DFT results

| formula | symmetry | functional | density [g/cc] | signed distance to the hull of all other phases (positive above) [meV atom⁻¹] | E_coh per atom [eV/atom] |
|---|---|---|---|---|---|
| Ru2TiGe | Fm-3m | DFT-r2SCAN | 9.73 | -208 | 6.05 |